DFT (PBE) run on ScCu2AlO4 in P312 (remark: doubtful: it includes the strain energy of another functional's geometry) finished: E_form = -2.2 eV atom⁻¹
DFT (PBEsol) run on Mo3Ru6Co in P3m1, -0.75% biaxial strain in the (0001) plane finished: net magnetization = 0.1 μB per atom